First-principles data

Within GGA-PBEsol, interstitial Au (Au_{i}) diffusion in low quartz (silica) (path: the lowest for long-range travel along one line, charge -1) (remark: a rival form or path lies close; not checked against measurements) is found to have a migration volume (positive if pressure raises the barrier) of -4.3 Å³, a slope of migration energy vs. tensile biaxial strain in the (001) plane of 28 meV/%, a min. dE_m/dε over orientations (uniaxial stress ∥ [100], tensile ε > 0) of -20 meV/% and a max. dE_m/dε over orientations (uniaxial stress ∥ [100], tensile ε > 0) of 28 meV/%.
Within r²SCAN, interstitial He (He_{i}) diffusion in C (carbon) (No. 227) (path: the lowest for long-range travel, charge 0) (remark: this method missed its lab check) is found to have a migration volume (positive if pressure raises the barrier) of 1.1 Å³, a slope of migration energy vs. tensile biaxial strain in the (001) plane of -54 meV/%, a min. dE_m/dε over orientations (uniaxial stress ∥ [110], tensile ε > 0) of -109 meV/% and a max. dE_m/dε over orientations (uniaxial stress ∥ [110], tensile ε > 0) of 56 meV/%.
Interstitial Ag (Ag_{i}) diffusion in monoclinic zirconium dioxide (No. 14) (path: the lowest for long-range travel, charge +1) was studied in GGA-PBEsol (remark: a rival form or path lies close; not checked against measurements), where its migration volume (positive if pressure raises the barrier) equals 5.4 Å³, its slope of migration energy vs. tensile biaxial strain in the (001) plane equals -103 meV/% and its change in migration barrier per unit tensile strain, uniaxial stress along [100] equals -24 meV/%.
Within HSE, H migration by the interstitial mechanism in CaF2 (Fm-3m) (path: the lowest for long-range travel, charge -1) (remark: a rival form or path lies close; not checked against measurements) is found to have a migration volume (positive if pressure raises the barrier) of 5.0 Å³, a strain derivative of the migration barrier for biaxial strain in the (001) plane (tensile positive), minimum over orientations of -65 meV/%, a rate of change of the diffusion barrier with equibiaxial tensile strain in the (001) plane, highest value over orientations of -25 meV/%, a min. dE_m/dε over orientations (uniaxial stress ∥ [110], tensile ε > 0) of -21 meV/% and a max. dE_m/dε over orientations (uniaxial stress ∥ [110], tensile ε > 0) of -1 meV/%.
Within GGA-PBEsol, Br migration by the interstitial mechanism in InGaZnO4 (P2/m) (with its cations ordered, path: the lowest for long-range travel along one line, charge +1) (remark: a rival form or path lies close; not checked against measurements) is found to have a migration volume (positive if pressure raises the barrier) of -2.7 Å³, a slope of migration energy vs. tensile biaxial strain in the (001) plane of 185 meV/% and a change in migration barrier per unit tensile strain, uniaxial stress along [100] of 162 meV/%.
The Ta–vacancy pair moving on the Ti sublattice in C54 titanium disilicide (No. 70) (path: the lowest for long-range travel) was studied in RPBE (remark: a rival form or path lies close; not checked against measurements), where its migration volume (positive if pressure raises the barrier) equals 10.4 Å³, its slope of migration energy vs. tensile biaxial strain in the (001) plane equals -128 meV/% and its change in migration barrier per unit tensile strain, uniaxial stress along [100] equals -29 meV/%.
Within HSE, the Ti–vacancy pair moving on the Hf sublattice in HfO2 (hafnia) (No. 29) (path: the lowest for long-range travel along one line, charge -4) (remark: a rival form or path lies close; not checked against measurements) is found to have a migration volume (positive if pressure raises the barrier) of -3.4 Å³, a slope of migration energy vs. tensile biaxial strain in the (001) plane of 104 meV/% and a change in migration barrier per unit tensile strain, uniaxial stress along [100] of 13 meV/%.
Interstitial Ni (Ni_{i}) diffusion in beta-gallium(III) oxide (path: the lowest for long-range travel along one line, charge +2) was studied in HSE (remark: a rival form or path lies close; not checked against measurements), where its migration volume (positive if pressure raises the barrier) equals -4.2 Å³.
Within r²SCAN, interstitial Mg (Mg_{i}) diffusion in AlN (aluminum nitride) (path: the lowest for long-range travel within one plane, charge +2) (remark: a rival form or path lies close; not checked against measurements) is found to have a migration volume (positive if pressure raises the barrier) of 1.4 Å³, a slope of migration energy vs. tensile biaxial strain in the (001) plane of -41 meV/%, a min. dE_m/dε over orientations (uniaxial stress ∥ [100], tensile ε > 0) of -50 meV/% and a max. dE_m/dε over orientations (uniaxial stress ∥ [100], tensile ε > 0) of 18 meV/%.
Within GGA-PBEsol, interstitial Al (Al_{i}) diffusion in GaN (gallium nitride) (path: the lowest for long-range travel within one plane, charge +1) (remark: a rival form or path lies close; not checked against measurements) is found to have a migration volume (positive if pressure raises the barrier) of 0.5 Å³, a slope of migration energy vs. tensile biaxial strain in the (001) plane of -70 meV/%, a min. dE_m/dε over orientations (uniaxial stress ∥ [100], tensile ε > 0) of -68 meV/% and a max. dE_m/dε over orientations (uniaxial stress ∥ [100], tensile ε > 0) of 26 meV/%.
The Mo–vacancy pair moving on the Al sublattice in Al (aluminum) (path: the lowest for long-range travel) was studied in r²SCAN (remark: the same calculation in PBEsol missed its lab check), where its migration volume (positive if pressure raises the barrier) equals 2.2 Å³, its strain derivative of the migration barrier for biaxial strain in the (111) plane (tensile positive), minimum over orientations equals -47 meV/%, its rate of change of the diffusion barrier with equibiaxial tensile strain in the (111) plane, highest value over orientations equals 17 meV/%, its min. dE_m/dε over orientations (uniaxial stress ∥ [100], tensile ε > 0) equals -82 meV/% and its max. dE_m/dε over orientations (uniaxial stress ∥ [100], tensile ε > 0) equals 35 meV/%.
Within r²SCAN, interstitial H (H_{i}) diffusion in 4H-silicon carbide (path: the lowest for long-range travel within one plane, charge -1) (remark: a rival form or path lies close; not checked against measurements) is found to have a migration volume (positive if pressure raises the barrier) of 2.6 Å³, a slope of migration energy vs. tensile biaxial strain in the (001) plane of -60 meV/%, a min. dE_m/dε over orientations (uniaxial stress ∥ [100], tensile ε > 0) of -39 meV/% and a max. dE_m/dε over orientations (uniaxial stress ∥ [100], tensile ε > 0) of -16 meV/%.
Interstitial Ti (Ti_{i}) diffusion in zinc-blende boron nitride (path: the lowest for long-range travel, charge +2) was studied in HSE (remark: a rival form or path lies close; not checked against measurements), where its migration volume (positive if pressure raises the barrier) equals 0.0 Å³, its strain derivative of the migration barrier for biaxial strain in the (001) plane (tensile positive), minimum over orientations equals -60 meV/%, its rate of change of the diffusion barrier with equibiaxial tensile strain in the (001) plane, highest value over orientations equals 113 meV/%, its min. dE_m/dε over orientations (uniaxial stress ∥ [110], tensile ε > 0) equals -71 meV/% and its max. dE_m/dε over orientations (uniaxial stress ∥ [110], tensile ε > 0) equals 172 meV/%.
Within GGA-PBEsol, interstitial Zn (Zn_{i}) diffusion in ordered Hf0.5Zr0.5O2 (No. 7) (an ordered alloy, path: the lowest for long-range travel along one line, charge 0) (remark: a rival form or path lies close; not checked against measurements) is found to have a migration volume (positive if pressure raises the barrier) of 3.6 Å³, a slope of migration energy vs. tensile biaxial strain in the (001) plane of -143 meV/% and a change in migration barrier per unit tensile strain, uniaxial stress along [100] of -103 meV/%.
The Zn–vacancy pair moving on the Ru sublattice in Ru (ruthenium) (path: the lowest for long-range travel) was studied in RPBE (remark: a rival form or path lies close; the same calculation in PBEsol missed its lab check), where its migration volume (positive if pressure raises the barrier) equals 2.0 Å³, its slope of migration energy vs. tensile biaxial strain in the (001) plane equals -75 meV/%, its min. dE_m/dε over orientations (uniaxial stress ∥ [100], tensile ε > 0) equals -54 meV/% and its max. dE_m/dε over orientations (uniaxial stress ∥ [100], tensile ε > 0) equals 24 meV/%.
Within r²SCAN, Mo diffusion via vacancies in Mo (molybdenum) (path: a nearest-neighbour hop) (remark: the same calculation in PBEsol missed its lab check) is found to have a migration volume (positive if pressure raises the barrier) of 0.2 Å³, a strain derivative of the migration barrier for biaxial strain in the (110) plane (tensile positive), minimum over orientations of -45 meV/%, a rate of change of the diffusion barrier with equibiaxial tensile strain in the (110) plane, highest value over orientations of 39 meV/% and a change in migration barrier per unit tensile strain, uniaxial stress along [100] of -1 meV/%.